Calculated properties

ωB97X-D3(BJ) predicts that the protolytic elimination of H2 from GeH(OH)3 + H2O to form Ge(OH)4 in the gas phase has a r(Ge–O) for the bond formed in the first product of 1.76 Å, a first-product Mayer bond order for the newly created Ge–O bond of 1.13, a Hirshfeld partial charge on the Ge atom of the first product of 0.64 e, a distance between the two newly bonded H atoms in the second product of 0.76 Å and a Mayer bond order (MBO) of the H–H bond formed in the second product of 1.00.